According to DD-r2SCANH with spin-orbit coupling, Ag2 Cl2 Cs1 I1 (space group P2_1/m) has an energy by which the lowest direct gap exceeds the band gap with the DD-r2SCANH functional of 0.00 eV.